Ag3AuIn8 intermetallic (space group #221) was studied in r²SCAN, where its longitudinal speed of sound in a polycrystal equals 3.040 km/s, its transverse speed of sound in a polycrystal equals 1.314 km/s and its elastic Debye temperature equals 153.2 K.
Within GGA-PBEsol, Ca3Ag2Ga (space group Cmmm) is found to have a longitudinal speed of sound in a polycrystal of 3.968 km/s, a transverse speed of sound in a polycrystal of 2.216 km/s and an elastic Debye temperature of 255.0 K.